Computed values

1. polar Pca2_1 HfO2(001) slab between the (111) faces of two iridium electrodes shorted together, 8 cation layers thick, fcc Ir strained to match the film, abrupt interfaces, single domain, polarization referenced to cubic fluorite: self-consistent HSE06 on r²SCAN+rVV10 geometries (remark: not checked against measurements; the electrode is strained by up to 6.4%; a hybrid is unreliable in the metal) out-of-plane internal field E_int in the film (positive if parallel to the polarization) 1.3 MV/cm
2. HfSiO4 in I41/amd, Al on Si's site next to interstitial H, charge 0, atom: O with 1 H at 0.99 Å, 1 Al at 1.80 Å and 2 Hf at 2.20 to 2.40 Å, 1.0 Å from the defect: HSE06 ΔSCF on r²SCAN geometries (remark: such values missed their lab check) change in oxygen 1s binding energy from its perfect-crystal value 1.75 eV
3. the reaction SiHCl3* → SiCl3* + H* on Si-terminated NiSi2(111) precovered with 5.2 CH2CHCH2 per nm², 1.15 nm² cell: harmonic transition-state theory on rev-vdW-DF2 (remark: this method missed its lab check on clean surfaces' barriers; the surface itself rearranges; the layer has a lower arrangement that the search missed; the search may have missed a lower arrangement of the layer; no saddle was found on the path; may be too fast, as any rise to the separated fragments isn't counted) log10 k_fwd (s⁻¹) at 200 °C 3.9, log10 k_fwd (s⁻¹) at 300 °C 5.6, log10 k_fwd (s⁻¹) at 400 °C 6.8
4. wurtzite AlN in P63mc, Mo on Al's site, charge 0, spin 1/2, about Cs symmetry, nucleus: N with 3 Al at 1.87 to 1.89 Å and 1 Mo at 1.98 Å, 1.98 Å from the atom with the most spin, mean of 2 alike: r²SCAN on HSE06 geometries (remark: the ground state is unsure; in a test radical the isotropic part was over 25% off the all-electron value) isotropic hyperfine parameter A_iso of ¹⁴N 1.39 MHz, dipolar hyperfine coupling T of ¹⁴N (A∥ = A_iso + 2T) 2.21 MHz
5. reaction Co(SiH3)(CO)3(g) → Co(CO)3(g) + SiH3(g): CCSD(T)//ωB97X-D3(BJ) (remark: not checked against measurements; some of this molecule's thresholds have a large triples correction; spin-contaminated) bond dissociation energy at 0 K 2.70 eV
6. bare Si(111)-(2×2) surface with adatoms, reaction B(CH3)3(g) → B(CH3)2* + CH3* (dissociative adsorption; B(CH3)2 goes to the Si rest atom and CH3 to the Si adatom) at an adatom and the nearest rest atom (bare Si and bare Si), surface cell area 1.54 nm²: r²SCAN+rVV10 (remark: not checked against measurements) energy of adsorption before reaction, with negative values for bound states -0.64 eV, reaction energy relative to the separated reactants -1.74 eV
7. α-cristobalite-type SiO2(101) with a surface chlorine concentration of 4.9 × 10¹⁸ atoms m⁻², O atom (in O3; bonded to O, and to Si of the surface) of reacted O3 (turned into ClO3 (with Cl from the slab, on Si)), θ = 0.61 nm⁻²: r²SCAN ΔSCF on r²SCAN+rVV10 geometries (remark: its lab check passed, but had no case like this; other products may be lower; less sure, as electrons probably drifted into a level that the hole pulls down) O 1s BE (vs. E_vac of the adsorbate-free surface, one-point calibration to experiment) 538.37 eV, O 1s core-level shift with respect to the substrate line -0.08 eV, O 1s core-level shift from the substrate line (final-state part only) -1.08 eV
8. second saddle point along the reaction path for Si–Ge bond rupture by HF in water-solvated Si(GeH3)(OH)F-GeH3 (cluster model for SiGe), 3 further explicit waters, etchant at 1 mol/L, associative path; at this point: Si-Ge breaks: B3LYP-D4/C-PCM r(Si–Ge_leaving) 3.361 angstrom, unsigned wavenumber of the imaginary mode 67 cm⁻¹
9. hydroxylated m-ZrO2(001) slab with 7.5 bridge-bonded OH per nm² of surface, Cl atom (in AlCl2; bonded to Al) of the adsorbed product of the step O-H* + AlCl3 → O-AlCl2* + HCl, θ = 0.93 nm⁻²: r²SCAN ΔSCF on r²SCAN+rVV10 geometries (remark: not checked against measurements; the product may have lower forms) Cl 2p3/2 binding energy shift relative to Cl bonded to Al in gas-phase AlCl3 -3.04 eV, Cl 2p3/2 CLS in the initial-state approximation, relative to Cl bonded to Al in isolated AlCl3 molecules -1.92 eV, final-state relaxation contribution to the Cl 2p3/2 chemical shift from chlorine bonded to aluminum in the free AlCl3 molecule -1.12 eV
10. hexagonal lanthanum oxide, Ti(La) center, charge 0, spin 1/2, about Cs symmetry, nucleus: La with 7 O at 2.34 to 2.77 Å, 3.44 Å from the atom with the most spin: r²SCAN on HSE06 geometries (remark: hardly checked against measurements for such a metal; the isotropic part lacks core polarization) ¹³⁹La isotropic hyperfine coupling constant 30.6 MHz, axial component T of the ¹³⁹La A-tensor (A∥ = a_iso + 2T) -0.59 MHz
11. gas-phase ligand exchange Ga(CH3)3 + Si(CH3)3(N(CH3)2) → Ga(N(CH3)2)(CH3)2 + Si(CH3)4: transition-state theory with Eckart tunneling on ωB97M-V//ωB97X-D3(BJ) (remark: not checked against measurements) common logarithm of the limiting high-pressure reaction probability per collision at 100 °C -23.8, common logarithm of the limiting high-pressure reaction probability per collision at 200 °C -20.5, common logarithm of the limiting high-pressure reaction probability per collision at 300 °C -18.3, common logarithm of the limiting high-pressure reaction probability per collision at 400 °C -16.7
12. 2H-WS2 (space group P63/mmc) with Mn replacing 4.17% of the W atoms (7.7×10²⁰ cm⁻³), 3D bulk layered phase, charge-neutral ordered dopants, undoped r2SCAN+rVV10 cell, mm2 dopant site, no spin-orbit: LAK on r²SCAN+rVV10 geometries (remark: not checked against measurements; another form is close in energy, and other methods may prefer it; the valence band edge is ill-defined) shift of the lowest majority-spin VBM-derived level upon doping -0.331 eV, spectral wt. (lowest VB-edge sublevel, maj. spin) 41 %, ΔE_VBM (doped − undoped, 2nd-lowest sublevel, maj. spin) 0.090 eV, spectral weight of the 2nd-lowest sublevel of the split VB edge for majority spin 33 %, shift on doping of the third-lowest level into which the valence band edge splits, majority spin 0.531 eV, share of spectral weight in the third-lowest sublevel of the split VBM, majority spin 23 %
13. a-InGaZnO (In:Ga:Zn = 3:1:1), In atom (bonded to 6 O; to 5 O without the defect; 2.91 Å from the defect) at interstitial H (charge -1; as a hydroxyl; nearest metals Zn at 2.4 Å, Zn at 2.7 Å, In at 2.7 Å, In at 2.9 Å and In at 2.9 Å): r2SCAN (remark: such values missed their lab check, which had only other elements; a learned potential made the glass; metals trap two of the electrons, and in HSE06 such forms are almost never as stable as charge +1; includes a lasting rearrangement of the glass; the sign means little, as η is near 1) C_Q (e²qQ/h) of ¹¹⁵In -214 MHz, quadrupolar asymmetry parameter η_Q 0.92
14. TiBr* dissociation to Ti* + Br* on Al-terminated Al3Ti(110) at a preadsorbed Al(CH3) density of 5.7 nm⁻², 1.4 nm² surface supercell: harmonic transition-state theory on RPBE//rev-vdW-DF2 (remark: the layer rearranges into a lower form than its reference; an adsorbed state may be short-lived; the layer has a lower arrangement that the search missed; the barrier may be too high, as the path starts above the reactants' lowest state; the saddle has no imaginary mode on a rigid slab; counts from the reactant's rearranged layer; the top may be too high, as its layer is in a higher form than the reactant's; the search may have missed a lower arrangement of the layer) 300 °C reverse rate constant per site at unit coverages, log10(k/s⁻¹) 1.9
15. bond-breaking step that turns adsorbed C2H6 into adsorbed C2H5 plus hydrogen adatom on Al/Ru-terminated RuAl(110): optB88-vdW//rev-vdW-DF2 (remark: the same calculation in rev-vdW-DF2 missed its lab check) activation energy from the adsorbed reactant 0.72 eV, energy of the activated complex relative to the reactant in the gas phase 0.32 eV
16. bare (10-10) β-Si3N4, surface Si atom (bonded to 3 N; 0.2 Å below the adsorbate-free surface's top heavy atom) beside reacted BCl3 (split into BCl2 (on N) and Cl (on Si)), θ = 0.76 nm⁻²: HSE06 ΔSCF on r²SCAN+rVV10 geometries (remark: its lab check passed, but had no case like this; other products may be lower) Si 2p3/2 BE (vs. E_vac of the adsorbate-free surface, one-point calibration to experiment) 108.56 eV, Si 2p3/2 core-level shift with respect to the substrate line 1.12 eV